Calculated properties

AlMe3 adsorbed on GaN(0001), with OH on three in four of the top Ga atoms and H2O on the rest, coverage 0.95 per nm², reacted: split into AlCH3 (on O) and C2H6 (unbound), 2 Al-C bonds opened and 1 C-C bond formed | RPBE-D3//r²SCAN+rVV10 (remark: not checked against measurements; electrons probably enter the slab's conduction band, so it's sensitive to the cell and method; the slab has an unscreened polarization field; counts from the monomer, though the vapour can be largely dimers; the surface is metastable, as it has a lower form; other products may be lower) | reactive adsorption energy E_ads vs. gas-phase adsorbate (more negative = stronger binding) -1.33 eV
OH-terminated amorphous TiO2 (4.1 OH nm⁻²), H2 adsorbed on a full inhibitor layer of 3-hexyne (bound by hexyne + H* → C6H11*; 2.7 per nm²), 1.46 nm² surface unit cell | r²SCAN+rVV10 (remark: one patch of a glass that a learned potential made) | minimum H(molecule)–C(surface) distance 2.87 Å | Bader charge of the adsorbate -0.01 e
SiO2 in the amorphous state, one He atom, guest in the most stable position of one cell, its centre 3.05 Å from the nearest atom of the empty glass, nearest guest–host pair He–O at 3.06 Å | rev-vdW-DF2 on r²SCAN+rVV10 geometries (remark: not checked against measurements; a learned potential made the glass) | solution energy E_sol (gas-phase reference, negative = bound) -0.05 eV
vacant O site in low-density amorphous InGaZnO4 (mass density 5.53 g/cm³), sample #2, 168 atoms | DD-PBE0 (remark: a learned potential made the glass; not checked against measurements) | depth of the thermodynamic transition level ε(+2/0) below the CBM, using the most stable site for each charge 0.33 eV
rhombohedral B4C (R-3m) | optB88-vdW//rev-vdW-DF2 (remark: not checked against measurements) | heat of formation -0.05 eV per atom; vs lab value: formation enthalpy -0.148 eV/atom (298 K)
TiF4 adsorbed on Si/Ti-terminated C54-TiSi2(131) (axes a < b < c) | detailed balance with unit sticking on r²SCAN+rVV10//rev-vdW-DF2 (remark: the same calculation in rev-vdW-DF2 missed its lab check on binding energies; some starts fell apart, so it may be short-lived) | log10 k_des(200 °C) in s⁻¹ -13.7 | log10 k_des(300 °C) in s⁻¹ -8.5 | log10 k_des(400 °C) in s⁻¹ -4.8
near-interface dangling-bond defect on a Si atom bonded to three other Si atoms, in ZrO2/SiO2 on (001) silicon, 0.7 Å into the Si from interface 4, the lower (001) face of Si against SiO2, Fermi level at the VBM of Si, against H2 molecules | HISS (remark: one site in one model; not checked against measurements) | formation energy in charge state +1, referenced to the H-passivated site 1.09 eV | formation energy in charge state 0, referenced to the H-passivated site 1.11 eV | formation energy in charge state -1, referenced to the H-passivated site 2.23 eV
the gas-phase ion-pair formation e⁻ + Mn(CO)2 → Mn(CO)⁻ + CO⁺ + e⁻ | B2GP-PLYP-D3(BJ)//ωB97X-D3(BJ) (remark: not checked against measurements; spin-contaminated) | thermochemical threshold Eth(0 K) 14.54 eV
elemental ruthenium (Ru) (P63/mmc), substitutional hafnium impurity | LAK + defect scattering theory | direction-averaged residual resistivity per atomic percent in the dilute limit 4.64 μΩ cm per at.%
La-substituted wurtzite Al0.75Sc0.25N (4.17% cation-site substitution), no applied stress, one SQS realization with cell contents Al34Sc12La2N48 | r2SCAN meta-GGA | longitudinal acoustic velocity along c (open circuit) 8.96 km/s
Cr substitution at W paired with a neighbouring H adatom, free-standing 2D 2H-WSe2 | r²SCAN+rVV10 (remark: the same atoms are lower as another defect; such values missed their lab check) | (1−/2−) thermodynamic transition level above the valence band edge 2.28 eV | (1−/2−) thermodynamic transition level below the conduction band edge -0.58 eV | absolute (-1/-2) transition level (vacuum level = 0) -3.06 eV
bare Si(100), with buckled dimers (p(2×2)), band of the antisymmetric C-H stretch of CH3 bonded to C (mixed with the antisymmetric C-H stretch of CH3 bonded to N; 8 modes per cell) at the reacting site after the step Hf(NEtMe)4 → Hf(NEtMe)3* + NEtMe*, 1.2 nm² cell | rev-vdW-DF2 (remark: the product may have lower forms) | harmonic freq. (intensity-weighted avg.) 2996 cm-1
hydroxylated monoclinic ZrO2(-111), with 4.5 bridging OH per nm², N atom (in C6H18N3O3Zr; bonded to 2 C and Zr, and to Zr of the surface; one of 2 alike) of the adsorbed product of the step O-Zr(NMe2)3* + O3 → O-Zr(NMe2)2(NMeCH2-OOOH)* (earlier: Zr(NMe2)4 binds at O-H and loses NMe2 as HNMe2), coverage 0.75 per nm² | HSE06 ΔSCF on r²SCAN+rVV10 geometries (remark: not checked against measurements; the product may have lower forms) | N 1s CLS (reference: N coordinated to 2 C and 1 Zr in a free Zr(NMe2)4 molecule) 0.00 eV
bare copper(111), reaction [C4H10O3P]* + HfCp(NMe2)3 → NMe2* + [C4H10O3P]Hf(C5H5)(NMe2)2* (HfCp(NMe2)3 = (cyclopentadienyl)tris(dimethylamido)hafnium) at a full inhibitor layer of butylphosphonic acid (bound by BuPO3H2 → PC4H10O3* + ½ H2; 5.4 per nm²), supercell area 1.48 nm², p_gas = 10 Pa | transition-state theory on r²SCAN+rVV10 (remark: not checked against measurements; a higher saddle may lie on the way; a surface atom is drawn up, over an unknown barrier; an inhibitor lifts off the surface, over an unknown barrier; from a constrained structure, not a true saddle; the true top may be higher; with estimated vibrations) | Arrhenius activation energy of the reaction from the adsorbed state at 250 °C 1.26 eV | log10 of the frequency factor for reaction of the adsorbed molecule in s⁻¹ at 250 °C 12.7 | decadic logarithm of the rate coefficient in s⁻¹ for reaction out of the adsorbed state at 250 °C 0.6 | log10 of the forward rate per site in s⁻¹ at 250 °C, ignoring the reverse reaction -9.9
amorphous multicomponent oxide with In, Ga and Zn cations in a mole ratio of 2:1:2, O atom (bonded to 2 In and 1 Zn; 1.58 Å from the defect) at interstitial H (charge +1; as a hydroxyl; nearest metals In at 2.5 Å, In at 2.7 Å, In at 2.8 Å, Zn at 2.8 Å and In at 2.9 Å) | r2SCAN meta-GGA (remark: not checked against measurements; a learned potential made the glass; includes a lasting rearrangement of the glass; without the cell's charged background, about 0.2 eV higher per unit of positive charge; with the core hole its sign may differ) | initial-state contribution to the O 1s binding energy shift from the average over O atoms in the defect-free film -0.24 eV | initial-state O 1s core-level binding energy shift relative to the same atom in the defect-free structure 0.30 eV
B3-type Al0.75Sc0.25N:Si with cation-site occupancies of 6.25% Si and 2.08% compensating vacancies, no applied stress, one SQS realization with cell contents Al32Sc12Si3N48 | r²SCAN+rVV10 (remark: not checked against measurements) | energy referenced to the wurtzite polymorph 91.6 meV per formula unit